{"compound": "amorphous In-Ga-Zn oxide (In:Ga:Zn = 4:2:3)", "system": "Zn atom (bonded to 5 O; to 4 O without the defect; 3.96 Å from the defect) at an O vacancy holding one H (charge +1; as H on metal; the missing O was bonded to 1 In, 1 Ga and 1 Zn; nearest metals Ga at 1.9 Å, Zn at 2.3 Å, In at 2.6 Å, Zn at 3.0 Å and In at 3.5 Å)", "method": "r²SCAN", "remark": "such values missed their lab check; a learned potential made the glass", "⁶⁷Zn quadrupole coupling constant (C_Q) [MHz]": 18.9, "electric-field-gradient (EFG) asymmetry η": 0.37}
{"compound": "amorphous In-Ga-Zn oxide (In:Ga:Zn = 1:1:4)", "system": "Zn atom (bonded to 5 O; to 4 O without the defect; 2.63 Å from the defect) at interstitial H (charge +1; as a hydroxyl; nearest metals Ga at 2.5 Å, Zn at 2.5 Å, Zn at 2.5 Å, Zn at 2.6 Å and Zn at 2.9 Å)", "method": "r²SCAN", "remark": "such values missed their lab check; a learned potential made the glass", "⁶⁷Zn quadrupole coupling constant (C_Q) [MHz]": 18.5, "electric-field-gradient (EFG) asymmetry η": 0.69}
{"compound": "a-InGaZnO (In:Ga:Zn = 5:1:3)", "system": "Zn atom (bonded to 5 O at 2.01 to 2.14 Å), defect-free, melt-quenched sample 2", "method": "HSE06 on r2SCAN geometries", "remark": "such values missed their lab check; a learned potential made the glass", "⁶⁷Zn quadrupole coupling constant (C_Q) [MHz]": 16.1}
{"compound": "In-Zn-O in the amorphous phase (In:Zn at. ratio 5:1)", "system": "Zn atom (bonded to 4 O; 2.86 Å from the defect) at an O vacancy holding two H (charge 0; as two H on metals; the missing O was bonded to 4 In and 1 Zn; nearest metals Zn at 1.7 Å, In at 2.4 Å, In at 2.6 Å, In at 2.7 Å and In at 2.7 Å)", "method": "r²SCAN", "remark": "such values missed their lab check; a learned potential made the glass", "⁶⁷Zn quadrupole coupling constant (C_Q) [MHz]": -21.1, "electric-field-gradient (EFG) asymmetry η": 0.78}
{"compound": "amorphous In-Ga-Zn oxide (In:Ga:Zn = 1:2:1)", "system": "Zn atom (bonded to 3 O; to 4 O without the defect; 1.59 Å from the defect) at an O vacancy (charge 0; the missing O was bonded to 2 Ga and 1 Zn; nearest metals Zn at 1.6 Å, Ga at 1.6 Å, Ga at 1.6 Å, Ga at 3.1 Å and Ga at 3.3 Å)", "method": "LAK on r2SCAN geometries", "remark": "such values missed their lab check; a learned potential made the glass", "⁶⁷Zn quadrupole coupling constant (C_Q) [MHz]": 12.8}
{"compound": "a-InGaZnO (In:Ga:Zn = 1:3:6)", "system": "Zn atom (bonded to 4 O; 2.58 Å from the defect) at interstitial H (charge +1; as a hydroxyl; nearest metals Ga at 2.4 Å, Zn at 2.6 Å, Zn at 2.7 Å, Zn at 2.8 Å and Ga at 3.2 Å)", "method": "r²SCAN", "remark": "such values missed their lab check; a learned potential made the glass", "⁶⁷Zn quadrupole coupling constant (C_Q) [MHz]": 18.8, "electric-field-gradient (EFG) asymmetry η": 0.44}
{"compound": "InGaZnO4 in a low-density amorphous state at 5.53 g/cm³", "system": "Zn atom (bonded to 4 O and 1 H; to 3 O without the defect; 1.74 Å from the defect) at an O vacancy holding two H (charge +2; as one H on metal and a hydroxyl; the missing O was bonded to 1 Ga and 2 Zn; nearest metals Ga at 2.1 Å, Zn at 2.2 Å, Zn at 2.5 Å, Zn at 3.3 Å and Ga at 3.9 Å)", "method": "LAK on r2SCAN geometries", "remark": "such values missed their lab check; a learned potential made the glass", "⁶⁷Zn quadrupole coupling constant (C_Q) [MHz]": 28.2}
{"compound": "In-Zn-O in the amorphous phase (In:Zn at. ratio 1:3)", "system": "Zn atom (bonded to 4 O; 2.74 Å from the defect) at an O vacancy holding one H (charge +1; as H on metal; the missing O was bonded to 2 In and 2 Zn; nearest metals In at 2.1 Å, Zn at 2.2 Å, In at 2.5 Å, Zn at 2.7 Å and Zn at 2.7 Å)", "method": "HSE06 on r2SCAN geometries", "remark": "such values missed their lab check; a learned potential made the glass", "⁶⁷Zn quadrupole coupling constant (C_Q) [MHz]": 35.1}